Computed values

Within r²SCAN+rVV10, a Fm-3m Al (100)/Cmcm ScSi (010) junction is found to have a work of separation of 1.80 J/m^2, a shortest distance across the interface of 2.62 angstrom and a contact potential across the interface of 1.71 eV.

a Fd-3m LaMg2 (110)/Ia-3 Dy2O3 (110) junction was studied in r²SCAN+rVV10 (remark: this method failed a lab check: work of separation), where its work of separation equals 1.40 J/m^2.

a P42/mnm RuO2 (100)/F-43m ZnS (110) junction was studied in r²SCAN+rVV10 (remark: this method failed a lab check: work of separation), where its work of separation equals 0.62 J/m^2.

Pm-3m LuPd(100) on I41/amd TiO2(112) was studied in r²SCAN+rVV10 (remark: this method failed a lab check: work of separation), where its work of separation equals 2.60 J/m^2.

Pm-3m Cu3Au(111) on P63/mmc WSe2(0001) was studied in r²SCAN+rVV10 (remark: this method failed a lab check: work of separation), where its work of separation equals 0.65 J/m^2.

an Al (001) coating on FeB-type ZrSi (210) was studied in r²SCAN+rVV10, where its work of separation equals 2.30 J/m^2, its min(W_sep, 2γ_metal) equals 2.30 J/m^2, its Young's contact angle equals 23 deg and its equilibrium interface separation d_eq equals 1.90 angstrom.

Within r²SCAN+rVV10, a Pnma PtGe (101)/R3m InGaZnO4 (11-20) junction (remark: this method failed a lab check: work of separation) is found to have a work of separation of 1.31 J/m^2.

a P63/mmc Ti3Al (10-10)/Fm-3m SnTe (100) junction was studied in r²SCAN+rVV10 (remark: this method failed a lab check: work of separation), where its work of separation equals 2.24 J/m^2.

Pnma GeS(100) on P63/mmc BN(0001) was studied in r²SCAN+rVV10, where its work of separation equals 0.34 J/m^2, its shortest distance across the interface equals 3.33 angstrom and its interface dipole barrier equals 0.29 eV.

Within r²SCAN+rVV10, Bi(0001) on Al2O3(01−12) (corundum structure) (remark: this method failed a lab check: a work of adhesion's change between two substrates) is found to have a work of separation of 0.39 J/m^2, a min(W_sep, 2γ_metal) of 0.39 J/m^2 and a Young's contact angle of 76 deg.

a Pm-3m TmAu (110)/P-4m2 Ga2AsP (100) [zincblende (110)] junction was studied in r²SCAN+rVV10 (remark: this method failed a lab check: work of separation), where its work of separation equals 1.77 J/m^2.

P6/mmm LaCu2(10-11) on Fm-3m ThGe(100) was studied in r²SCAN+rVV10, where its work of separation equals 1.89 J/m^2, its shortest distance across the interface equals 2.45 angstrom and its contact potential across the interface equals -0.68 eV.